(010) C₄NZr₅ surface in Immm, 4.6 Å slab; PBEsol; work function φ 2.91 eV
(010) CoSiZr surface in Pnma, 3.8 Å slab; r2SCAN; work function φ 4.09 eV
(100) AgO₄S surface in I4̄, 8.8 Å slab; HSE06; work function φ 7.92 eV
(110) AuO surface in P2₁/c, 10.9 Å slab; LDA; work function φ 6.64 eV
(001) Bi₄In₅Sn₂ surface in P2/m, 11.0 Å slab; WC; work function φ 4.14 eV
(110) PtTa surface in P4/nmm, 14.2 Å slab; WC; work function φ 4.83 eV
(110) CuTi₂W surface in P4/mmm, 6.7 Å slab; vdW-DF2; work function φ 4.16 eV
AlNbRh₂, slab model of the (110) surface, approximately 8 Å thick, with Ga on the outermost Al sites; HSE06; work function φ 4.47 eV
(010) La₆S₂SbTe₃ surface in C2/m, 6.5 Å slab; BEEF-vdW; work function φ 2.86 eV
YSc2Ni3, (110) film, about 9 Å thick; PBEsol; work function φ 3.36 eV
(001) In₂PtSc surface in Cmcm, 3.8 Å slab; r2SCAN+SOC; work function φ 4.02 eV
(110) ordered Hf₀.₈Zr₀.₂Fe surface in P4/mmm, 8.8 Å slab; PBEsol; work function φ 4.32 eV
(101) FeRh₂Ti₃ surface in P4/mmm, 8.4 Å slab; HSE06; work function φ 3.49 eV
BaF₆Ni, slab model of the (112̄0) surface, approximately 11 Å thick, with Br on the outermost F sites; r2SCAN; work function φ 5.06 eV
(101̄0) Co₂Fe₂NiPt surface in P3̄m1, 3.5 Å slab; HSE06; work function φ 3.76 eV
AuCaLaPd, slab model of the (110) surface, approximately 10 Å thick, with Ag on the outermost Au sites; r2SCAN; work function φ 2.70 eV